Calculated properties

We ran DFT-HSE06 on monoclinic ULiBr₄ (C2/m) and found that its calculated energy band gap is 2.21 eV. When hexagonal PdTiGe (P6̄2m) is calculated with DFT-HSE06, the calculated energy band gap is 0.00 eV. When monoclinic AlBaBO₄ (Cm) is calculated with DFT-HSE06, the calculated energy band gap is 6.06 eV. When monoclinic PtMnTe₄ (C2/m) is calculated with DFT-HSE06, the calculated energy band gap is 0.00 eV. We ran DFT-HSE06 on monoclinic Bi₄Mg₂Ba₃ (C2/m) and found that its calculated energy band gap is 0.21 eV. When Rb3Pa3US8 (R-3m) is calculated with DFT-HSE06, the calculated energy band gap is 0.00 eV. We ran DFT-r2SCAN on orthorhombic BiAg₃ (Pmmn) and found that its calculated energy band gap is 0.00 eV. When orthorhombic Pt₄La₃Ca₃ (Amm2) is calculated with DFT-r2SCAN, the calculated energy band gap is 0.00 eV. We ran DFT-HSE06 on tetragonal SnNi₂LaAs (P4/nmm) and found that its calculated energy band gap is 0.00 eV. We ran DFT-HSE06 on FrZnH3 (P21/c) and found that its calculated energy band gap is 4.72 eV. When rhombohedral MoTeSe (R3m) is calculated with r2SCAN+rVV10, the calculated energy band gap is 0.82 eV. When K3Cu2HgCl9 (C2/m) is calculated with DFT-HSE06, the calculated energy band gap is 0.33 eV. We ran DFT-HSE06 on hexagonal Be₃ZnCsF₉ (P6̄c2) and found that its calculated energy band gap is 8.92 eV. When monoclinic NaNb₂O₈As (P2₁/c) is calculated with DFT-HSE06, the calculated energy band gap is 4.45 eV. We ran DFT-HSE06 on orthorhombic AgRb₂H₃ (Fmmm) and found that its calculated energy band gap is 2.29 eV. When orthorhombic PaSr₂S₄ (Pbam) is calculated with DFT-HSE06, the calculated energy band gap is 2.17 eV.